{"formula": "CuNiO2", "sg": "Cmcm", "xc": "UppASD on a fit to orders in HSE06", "Néel temperature that the spin dynamics takes [K]": 479, "frequency of the highest magnons at 300 K [THz]": 43.3, "width of the highest magnons' line at 300 K [THz]": 5.1}
{"formula": "calcite-type ferric borate", "xc": "UppASD on a fit to orders in HSE06", "Néel temperature that the spin dynamics takes [K]": 377, "frequency of the highest magnons at 300 K [THz]": 7.1, "width of the highest magnons' line at 300 K [THz]": 1.9}